DFT results

α-quartz SiO₂(0001) with a surface F density of 9.7 nm⁻², etch step (*O)2SiF2 + HF(g) + H2O(g) → (*O)SiF3 + *OH + H2O(g) (HF breaking the Si-O back bond, with H2O as the proton's relay), periodic slab with a lateral area of 1.44 nm² by r2SCAN+rVV10 (remark: the saddle may be that of another motion; so low a frequency is only rough) => ν_imag(TS) (lower bound) 54 cm⁻¹
otherwise H-covered Si(110), band of the Si-H stretch of SiH bonded to Ge and two Si (2 modes per cell) at the reacting site after the step Si2H6(g) → Si2H5* + H* (at two bonded surface atoms (bare Si and bare Ge)), 1.3 nm² cell by GGA-PBEsol (remark: not checked against measurements; the product may have lower forms) => infrared band strength per cell for out-of-plane polarisation 7.3 km/mol
polar Pca2₁ Hf₀.₅Zr₀.₅O₂ containing Sr on 3.12% of cation sites together with compensating O-site vacancies on 1.56% of O sites, Zr₁₆Hf₁₅SrO₆₃ SQS supercell, one configuration, matched to the polar phase's (111) plane at 0% biaxial strain, own lowest-energy orientation by r²SCAN (remark: not checked against measurements) => pseudocubic lattice parameter, shortest axis 5.060 angstrom, intermediate pseudocubic lattice parameter 5.102 angstrom, longest cell edge in the pseudocubic setting 5.275 angstrom
SiH₂I₂* → SiHI₂* + H* step on Ni/Si-terminated NiSi(111) carrying 1.9 preadsorbed acetylacetonate (acac) ligands per nm², 1.54 nm² cell, acac: acetylacetonate by harmonic transition-state theory on rev-vdW-DF2 (remark: this method missed its lab check on clean surfaces' barriers; a lower path may have been missed; the saddle is mainly another motion than the bond's breaking) => log10(kf/s⁻¹) at 200 °C 11.3, log10(kf/s⁻¹) at 300 °C 11.5, log10(kf/s⁻¹) at 400 °C 11.6, log10 of the reverse reaction rate per site in s⁻¹ at unit coverages and 300 °C 1.8, base-10 logarithm of the reaction probability per incident gas molecule at 300 °C, if not blocked by the layer -0.6